Computed values

Q: What does r2SCAN+rVV10 give for In4Se3S in Cm?
A: The magnetic moment is 0.00 μB/atom.

Task: estimate the DFT-r2SCAN result for the (112) surface of Fe3Pd8 in C2/m.
Answer: surface energy 1.75 J/m2

Task: estimate the r2SCAN+rVV10 result for BiS2 in C2/m.
Answer: lattice thermal conductivity in its best direction at 300 K by the Boltzmann equation in r2SCAN 2.52 W/(m K)

Q: What does Meep, on r2SCAN+rVV10 with the gap of HSE06 give for lead-tin yellow type I (Pb2SnO4) in P4_2/mbc?
A: The efficiency of a flat lens's zone at 532 nm is 46.3 %.

Q: What does DFT-r2SCAN give for Sr4SbAsO in P4/nmm?
A: The density is 4.58 g/cm³, the energy above competing phases is -1 meV/atom and the cohesive energy is 4.04 eV/atom.

Task: estimate the DFT-r2SCAN result for MoSn2 in P6222.
Answer: shear modulus 76 GPa and Young's modulus 191 GPa

Task: estimate the DFT-r2SCAN result for Mg2Ni2Ge in Immm.
Answer: shear modulus 53 GPa and Young's modulus 135 GPa

Task: estimate the DFT-r2SCAN result for the (101) surface of ZrNbSi in Pnma.
Answer: work function 3.83 eV

Task: estimate the G0W0@r2SCAN result for Pt5InP in P4/mmm.
Answer: lifetime of electrons at 2 eV by G0W0 10.7 fs, inelastic mean free path of electrons at 2 eV by G0W0 8.7 nm, inelastic mean free path of electrons at 5 eV by G0W0 2.1 nm, lifetime of holes at 2 eV by G0W0 11.7 fs and inelastic mean free path of holes at 2 eV by G0W0 3.02 nm

Q: What does the bands' velocities (r2SCAN, with PBEsol's spin-orbit correction) give for La2ZnSb4 in P-4m2?
A: The plasma energy in r2SCAN, with any correction for spin-orbit coupling is 4.25 eV.

Task: estimate the r2SCAN with independent particles and HSE06's gap, at long wavelengths result for Sr2GaTaO6 in I4/m (gap: HSE06, wavelength: 589, thickness: 500).
Answer: long-wave refractive index by independent particles 1.99 and long-wave birefringence by independent particles 0.007

Q: What does DFT-r2SCAN give for Ti3W13 in Amm2?
A: The magnetic moment is 0.00 μB/atom.